{"compound": "Rb₆Cl₂I₃Br", "space_group": "C2, monoclinic", "method": "DD-RSH-CAM", "theoretical band gap [eV]": 6.9}
{"compound": "ordered AuCd₀.₅Zn₀.₅", "space_group": "P4/mmm, tetragonal", "method": "HSE06", "average DOS within approximately ±0.2 eV of the Fermi level [states/eV per atom]": 0.218}
{"compound": "KNaS2O5", "space_group": "P21/m", "method": "PBEsol", "Debye characteristic temperature from elastic data [K]": 204.3}
{"compound": "Rb3AuI2", "space_group": "Immm", "method": "HSE06", "theoretical band gap [eV]": 3.9}
{"compound": "ordered In₀.₈Al₀.₂N", "space_group": "Imm2, orthorhombic", "system": "+2.4% uniaxial strain parallel to [010]", "method": "PBEsol", "lowest q = 0 optical phonon frequency ν_opt (minus sign if imaginary) [1/cm]": 81.95}
{"compound": "GaAl2BP4", "space_group": "R3m", "method": "GFN1-xTB (tight binding)", "remark": "without LO-TO splitting", "highest optical phonon frequency at Γ [1/cm]": 638}
{"compound": "Zr2S2SeTe", "space_group": "P3m1", "method": "r2SCAN", "remark": "doubtful: it includes the strain energy of another functional's geometry", "heat of formation [eV per atom]": -1.5}
{"compound": "Pb₃SnS₂Se₂", "space_group": "R-3m, rhombohedral", "method": "PBEsol", "theoretical band gap [eV]": 0.0}
{"compound": "BaPb₂SnTe₄", "space_group": "P2/m, monoclinic", "method": "PBEsol", "remark": "without LO-TO splitting", "highest optical phonon frequency at Γ [1/cm]": 118}
{"compound": "CaY₂SnN", "space_group": "P4/mmm, tetragonal", "method": "PBEsol", "elastic stiffness constant C33 [GPa]": 148.7, "elastic stiffness constant C44 [GPa]": 59.80, "intraband plasma frequency ω_p (isotropic average) [eV]": 3.170, "ħω_p,ab [eV]": 3.207, "c-axis Drude plasma frequency [eV]": 3.095, "⟨ρλ⟩ (orientational average) [10⁻¹⁶ Ω m²]": 22.33}
{"compound": "Zn₂As₃Br", "space_group": "C2/c, monoclinic", "method": "PBEsol", "total (electronic + ionic) dielectric constant": 15}
{"compound": "RbKIn₂PbSn", "space_group": "Imm2, orthorhombic", "method": "r2SCAN", "volume per atom [A^3/atom]": 35}
{"compound": "LiHfIrSn", "space_group": "F-43m, cubic", "method": "AM05", "electron band mass [m_0]": 6.30}
{"compound": "Ag₂HgSnSe₄", "space_group": "I-42m, tetragonal", "method": "PBEsol", "polycrystalline shear modulus in the Voigt-Reuss-Hill approximation [GPa]": 13.39, "Hill-averaged Young's modulus [GPa]": 37.09, "elastic stiffness constant C11 [GPa]": 63.29, "elastic stiffness constant C12 [GPa]": 48.40, "elastic stiffness constant C13 [GPa]": 48.67, "elastic stiffness constant C33 [GPa]": 63.90}
{"compound": "LuNi4Al", "space_group": "F-43m", "method": "rMS-RPBEl", "volume per atom [A^3/atom]": 13}
{"compound": "K₂NaSc₃Se₆", "space_group": "Cm, monoclinic", "method": "r2SCAN", "mean K–neighbor distance (6 nearest neighbors) [Å]": 3.217, "mean Na–neighbor distance (6 nearest neighbors) [Å]": 3.180}
{"compound": "Cd₃TeS₂", "space_group": "C2, monoclinic", "method": "r2SCAN+rVV10", "volume per atom [A^3/atom]": 25}
{"compound": "PbCO2Cl", "space_group": "C2/m", "method": "r2SCAN", "lowest q = 0 optical phonon frequency ν_opt (minus sign if imaginary) [1/cm]": 34.15, "ε_∞ (isotropic average)": 4.228, "directionally averaged long-wavelength refractive index": 2.056}
{"compound": "ZrNi2Sn", "space_group": "P63/mmc", "method": "HSE06", "average DOS within approximately ±0.2 eV of the Fermi level [states/eV per atom]": 0.516}
{"compound": "K₂ThSnS₄", "space_group": "P2/m, monoclinic", "method": "r2SCAN+SOC", "electron band mass [m_0]": 0.92}
{"compound": "Ba3Sr", "space_group": "Cmmm", "method": "MS1", "average DOS within approximately ±0.2 eV of the Fermi level [states/eV per atom]": 1.252}
{"compound": "Cd₂Cu₅O₇", "space_group": "R3m, rhombohedral", "method": "r2SCAN", "volume per atom [A^3/atom]": 12}
{"compound": "ordered Cd₀.₇₅Hg₀.₂₅S₀.₇₅Se₀.₂₅", "space_group": "Pm, monoclinic", "method": "r2SCAN", "hole effective mass m_h* harmonically averaged over directions [m_0]": 0.266}
{"compound": "TiAlTa₂C₄", "space_group": "P2/m, monoclinic", "method": "r2SCAN", "λ_ep": 0.469, "electronic mean free path ℓ at room temperature [nm]": 7.581}